DFT results

[transition-state theory on ωB97M-V//r2SCAN+rVV10] amorphous Al2O3 with 7.2 OH/nm², reaction O-H* + Ru(EtCp)2 → O-Ru(EtCp)* + EtCpH (Ru(EtCp)2 = bis(ethylcyclopentadienyl)ruthenium), cell footprint 1.11 nm², gas pressure set to 10 Pa (remark: r2SCAN+rVV10 missed its lab check on sticking probabilities; one patch of a glass that a learned potential made; the slab has a lower form): log10(k_rev/s⁻¹) at 250 °C = 8.9, log10 of the reaction probability per surface collision at 250 °C = -16.9
[transition-state theory on r2SCAN+rVV10] clean (110) facet of W, reaction HfCl4 → HfCl3* + Cl* at a full inhibitor layer of ethanethiol (bound by EtSH → C2H5S* + ½ H2; 6.1 per nm²), cell footprint 1.48 nm², gas pressure set to 10 Pa (remark: not checked against measurements; a product has no bond to the surface, and might desorb; an unconfirmed saddle; other bonds change too; the inhibitors move aside, over an unknown barrier; with estimated vibrations): log10(k_rev/s⁻¹) at 250 °C = 9.7
[transition-state theory on optB88-vdW//r2SCAN+rVV10] clean (110) facet of Mo, reaction MoO2Cl2 → MoOCl2* + O* at a full inhibitor layer of HCOOH (bound by HCOOH → CHO2* + ½ H2; 7.2 per nm²), cell footprint 1.54 nm², gas pressure set to 10 Pa (remark: not checked against measurements; from a constrained structure, not a true saddle; with estimated vibrations): log10(k_rev/s⁻¹) at 400 °C = 10.4
[transition-state theory on optB88-vdW//r2SCAN+rVV10] clean (0001) facet of Ru, reaction MoO2Cl2 → MoO2Cl2* (between the inhibitors) at a full inhibitor layer of butanethiol (bound by BuSH → C4H9S* + ½ H2; 5.7 per nm²), less one molecule per cell,, cell footprint 1.57 nm², gas pressure set to 10 Pa (remark: not checked against measurements; from a constrained structure, not a true saddle; the top may be a constrained point on the way into the layer; with estimated vibrations): log10(k_rev/s⁻¹) at 400 °C = -2.9, log10 of the reaction probability per surface collision at 400 °C = -1.6